crystal, space group, functional, remark, energy of mixing from LaCuO2 and InCuO2 in the R-3m structure [meV/atom]
LaInCu2O4, P2/m, PET-OMAD-S (machine-learned potential), doubtful: the cell and its end members may not have kept one structure, 40.96